Computed values

r2SCAN run on ordered Cs₀.₅K₀.₅MgF₃ (#123) finished: ΔEf = -3.52 eV atom⁻¹
r2SCAN run on TiGa₂ (#141) finished: ΔEf = -0.48 eV atom⁻¹
r2SCAN run on MAX-phase Mo₂GaC finished: ΔEf = -0.13 eV atom⁻¹
r2SCAN run on KNiAs (#62) finished: ΔEf = -0.44 eV atom⁻¹
r2SCAN+rVV10 run on KPdAs (P4/nmm) finished: ΔEf = -0.46 eV atom⁻¹
PBE run on BaRh2 (P6/mmm) finished: ΔEf = 0.02 eV atom⁻¹
HSE06+D3 run on HfBrCl (#164) finished: ΔEf = -1.54 eV atom⁻¹
r2SCAN+rVV10 run on Pt₂Pb (#139) finished: ΔEf = -0.04 eV atom⁻¹